DFT results

At the r2SCAN level, NaLiThN2 (P-3m1) shows a r2SCAN electronic dielectric constant of 6.10.